First-principles data

crystal	case	theory	remark	result
bare Ru(0001)	Si atom (in SiH; bonded to H, and to 3 Ru of the surface; one of 2 alike) of reacted Si2H6 (split into H2Si2 (on Ru) and 4 × H (on Ru)), coverage 0.99 per nm²	r2SCAN ΔSCF on r2SCAN+rVV10 geometries	not checked against measurements; other products may be lower	work-function-corrected Si 2p3/2 BE shift (adsorbate-free surface Φ added) relative to Si bonded to 3 H and Si in gas-phase Si2H6 -2.17 eV; silicon 2p3/2 binding energy shift excluding final-state relaxation (measured from Si with 3 H and one Si as bonded neighbours in Si2H6 vapour, aligned to the vacuum level by adding the adsorbate-free work function) 1.19 eV; Si 2p3/2 binding-energy shift due to final-state screening (relative to Si with bonds to 3 H and Si in Si2H6 vapour, after adding the adsorbate-free surface's work function) -3.36 eV
Mo(110) (clean surface)	Si atom (bonded to 3 C and Cl) of intact adsorbed SiMe3Cl, coverage 0.89 per nm²	PBEsol ΔSCF on r2SCAN+rVV10 geometries	not checked against measurements; at best metastable, as a reacted form is lower	vacuum-referenced Si 2p3/2 binding-energy shift (work function of the adsorbate-free surface added) vs. Si bonded to 3 C and Cl in gas-phase trimethylsilyl chloride -0.76 eV
α-cristobalite SiO2(101) slab with single (Q3) silanols at a coverage of 4.9 nm⁻²	Si atom (in Cl4H2NSi2; bonded to N, Cl and Si, and to O of the surface) of the adsorbed product of the step O-Si(SiCl3)Cl2* + NH3 → O-Si(SiCl3)Cl(NH2)* + HCl (earlier: Si2Cl6 binds at O-H and loses Cl as HCl; SiCl3 = trichlorosilyl), coverage 0.61 per nm²	PBEsol ΔSCF on r2SCAN+rVV10 geometries	not checked against measurements; the product may have lower forms	Si 2p3/2 BE shift (reference: Si attached to Si and 3 Cl in Si2Cl6 vapor) -1.02 eV
Ir(111), with a quarter layer of O in fcc hollows (2×2)	Si atom (bonded to 2 F, and to O and Ir of the surface) of intact adsorbed SiF2, coverage 0.98 per nm²	RPBE ΔSCF on r2SCAN+rVV10 geometries	not checked against measurements; a bond of the surface opens	ΔBE(Si 2p3/2) vs. Si bonded to 2 F in gas-phase SiF2, after adding the work function Φ of the adsorbate-free surface -4.04 eV
H–Si(100)(2×1) with one Si–H bond per dimer atom	Si atom (in Cl2HSi; bonded to H and 2 Cl, and to Si of the surface) of the adsorbed product of the step Si-H* + SiHCl3 → Si-SiHCl2* + HCl, coverage 0.85 per nm²	PBEsol ΔSCF on r2SCAN+rVV10 geometries	not checked against measurements; the product may have lower forms	Si 2p3/2 XPS chemical shift with respect to Si bound to H and 3 Cl in gas-phase SiHCl3 -3.09 eV
clean RuAl(110) surface	Si atom (in SiH; bonded to H, and to 2 Ru of the surface) of reacted SiH2 (split into SiH (on Ru) and H (on Ru)), coverage 1.00 per nm²	PBEsol ΔSCF on r2SCAN+rVV10 geometries	not checked against measurements; other products may be lower	ΔBE(Si 2p3/2) vs. Si bonded to 2 H in gas-phase SiH2, after adding the work function Φ of the adsorbate-free surface -4.28 eV
bare C54-phase TiSi2(001)	Si atom (in Cl2Si2; bonded to Cl and Si, and to 2 Si and 2 Ti of the surface; one of 2 alike) of reacted Si2Cl6 (split into Cl2Si2 (on Si and Ti), 3 × Cl (on Ti) and Cl (on Si and Ti)), coverage 0.64 per nm²	r2SCAN ΔSCF on r2SCAN+rVV10 geometries	not checked against measurements; the thin slab distorts; the surface is metastable, as it has a lower form; other products may be lower	work-function-corrected Si 2p3/2 BE shift (adsorbate-free surface Φ added) relative to Si bonded to 3 Cl and Si in gas-phase Si2Cl6 -5.64 eV; silicon 2p3/2 binding energy shift excluding final-state relaxation (measured from Si with 3 Cl and one Si as bonded neighbours in Si2Cl6 vapour, aligned to the vacuum level by adding the adsorbate-free work function) -2.59 eV; Si 2p3/2 binding-energy shift due to final-state screening (relative to Si with bonds to 3 Cl and Si in Si2Cl6 vapour, after adding the adsorbate-free surface's work function) -3.05 eV
hydroxylated m-ZrO2(-111) at a bridging OH coverage of 4.5 nm⁻²	Si atom (bonded to N and 3 C; one of 2 alike) of intact adsorbed SiMe3(NHSiMe3), coverage 0.75 per nm²	PBEsol ΔSCF on r2SCAN+rVV10 geometries	not checked against measurements; a bond of the surface opens	core-level Si 2p3/2 binding-energy shift (relative to Si bonded to N and 3 C in gaseous SiMe3(NHSiMe3)) -0.32 eV
a-HfO2 functionalized with OH at 6.7 groups/nm²	Si atom (bonded to H and 3 C) of intact adsorbed SiHMe3, coverage 0.84 per nm²	HSE06 ΔSCF on r2SCAN+rVV10 geometries	not checked against measurements; one small patch, and a learned potential made the glass	core-level Si 2p3/2 binding-energy shift (relative to Si bonded to H and 3 C in gaseous SiHMe3) -0.54 eV
β-Si3N4(0001) termination carrying 6.0 NH2 + 6.0 NH per nm²	Si atom (in C3H7Cl2Si; bonded to C and 2 Cl, and to N of the surface) of the adsorbed product of the step N-H* + Si(nPr)Cl3 → N-Si(nPr)Cl2* + HCl, coverage 0.67 per nm²	r2SCAN ΔSCF on r2SCAN+rVV10 geometries	not checked against measurements; the product may have lower forms	core-level Si 2p3/2 binding-energy shift (relative to Si bonded to C and 3 Cl in gaseous Si(nPr)Cl3) -2.57 eV; initial-state part of the Si 2p3/2 shift (relative to Si bonded to C and 3 Cl in gaseous Si(nPr)Cl3) -1.60 eV; final-state (screening) part of the Si 2p3/2 shift (relative to Si bonded to C and 3 Cl in gaseous Si(nPr)Cl3) -0.97 eV
W(110) (clean surface)	Si atom (in F3Si; bonded to 3 F, and to W of the surface) of reacted SiF4 (split into F3Si (on W) and F (on W)), coverage 0.88 per nm²	PBEsol ΔSCF on r2SCAN+rVV10 geometries	not checked against measurements; other products may be lower	ΔBE(Si 2p3/2) vs. Si bonded to 4 F in gas-phase SiF4, after adding the work function Φ of the adsorbate-free surface -4.96 eV
Cu(111) (clean surface)	Si atom (in ISi; bonded to I, and to 3 Cu of the surface) of reacted SiI4 (split into ISi (on Cu) and 3 × I (on Cu)), coverage 1.14 per nm²	PBEsol ΔSCF on r2SCAN+rVV10 geometries	not checked against measurements; other products may be lower	ΔBE(Si 2p3/2) vs. Si bonded to 4 I in gas-phase SiI4, after adding the work function Φ of the adsorbate-free surface -4.18 eV
TiO2(001) (anatase, hydroxylated, terminal OH at 4.7 nm⁻²)	Si atom (in C6H19N2Si, which has no bond to the surface; bonded to 2 N and 2 C) of reacted SiMe2(NMe2)2 (turned into C6H19N2Si (with H from the slab, with no bond to the surface)), coverage 0.78 per nm²	HSE06 ΔSCF on r2SCAN+rVV10 geometries	not checked against measurements; the real surface's full reconstruction is left out; other products may be lower	XPS chemical shift of Si 2p3/2 relative to silicon bonded to 2 N and 2 C in gaseous BDMADMS 1.53 eV
bare, unpassivated amorphous InGaZnO4	Si atom (in H8NSi3; bonded to 2 H and N, and to O of the surface) of reacted trisilylamine (split into H8NSi3 (on O and Zn) and H (on Ga)), coverage 0.86 per nm²	HSE06 ΔSCF on r2SCAN+rVV10 geometries	not checked against measurements; one small patch, and a learned potential made the glass; other products may be lower	Si 2p3/2 XPS chemical shift vs. the Si atom bonded to 3 H and N in the free SiH3(NSi2H6) molecule 0.60 eV
amorphous Al2O3 with 7.2 F per nm²	Si atom (bonded to H and 3 N) of intact adsorbed SiH(NMe2)3, coverage 0.90 per nm²	r2SCAN ΔSCF on r2SCAN+rVV10 geometries	not checked against measurements; one small patch, and a learned potential made the glass; the surface is metastable, as it has a lower form	core-level Si 2p3/2 binding-energy shift (relative to Si bonded to H and 3 N in gaseous SiH(NMe2)3) 1.51 eV; initial-state part of the Si 2p3/2 shift (relative to Si bonded to H and 3 N in gaseous SiH(NMe2)3) 2.29 eV; final-state (screening) part of the Si 2p3/2 shift (relative to Si bonded to H and 3 N in gaseous SiH(NMe2)3) -0.78 eV
bare Ge(100), with buckled dimers (p(2×2))	Si atom (in H8NSi3; bonded to 3 H and N; Si-N 1.75 Å) of reacted trisilylamine (split into H8NSi3 (on Ge) and H (on Ge)), coverage 0.78 per nm²	r2SCAN ΔSCF on r2SCAN+rVV10 geometries	not checked against measurements; other products may be lower	Si 2p3/2 XPS chemical shift vs. the Si atom bonded to 3 H and N in the free SiH3(NSi2H6) molecule -1.04 eV; initial-state part of the Si 2p3/2 shift (relative to Si bonded to 3 H and N in gaseous SiH3(NSi2H6)) 0.74 eV; final-state (screening) part of the Si 2p3/2 shift (relative to Si bonded to 3 H and N in gaseous SiH3(NSi2H6)) -1.78 eV
pristine NiSi(010) in the Pnma setting with b as the smallest lattice parameter	Si atom (in H7NSi3; bonded to 3 H and N) of reacted trisilylamine (split into H7NSi3 (on Ni and Si), H (on Si) and H (on Ni)), coverage 0.89 per nm²	RPBE ΔSCF on r2SCAN+rVV10 geometries	not checked against measurements; the thin slab distorts; the surface is metastable, as it has a lower form; other products may be lower	ΔEB(Si 2p3/2) relative to Si bound to 3 H and N in gaseous SiH3(NSi2H6), after adding the work function Φ of the adsorbate-free surface -1.32 eV
hydroxylated wurtzite ZnO(0001), with 5.6 bridging OH per nm²	Si atom (in C3H9Si; bonded to 3 C, and to O of the surface) of reacted SiMe3Cl (split into C3H9Si (on O) and Cl (on Zn)), coverage 0.92 per nm²	r2SCAN ΔSCF on r2SCAN+rVV10 geometries	not checked against measurements; the slab has an unscreened polarization field; other products may be lower	Si 2p3/2 BE shift referenced to Si attached to 3 C and one Cl in chlorotrimethylsilane vapor -3.38 eV; initial-state part of the Si 2p3/2 shift (relative to Si bonded to 3 C and Cl in gaseous SiMe3Cl) -2.38 eV; final-state (screening) part of the Si 2p3/2 shift (relative to Si bonded to 3 C and Cl in gaseous SiMe3Cl) -1.00 eV
clean NiAl(110) surface	Si atom (in Cl5Si2; bonded to 3 Cl and Si) of reacted Si2Cl6 (split into Cl5Si2 (on Ni) and Cl (on Al and Ni)), coverage 1.08 per nm²	PBEsol ΔSCF on r2SCAN+rVV10 geometries	not checked against measurements; other products may be lower	work-function-corrected Si 2p3/2 BE shift (adsorbate-free surface Φ added) relative to Si bonded to 3 Cl and Si in gas-phase Si2Cl6 -2.14 eV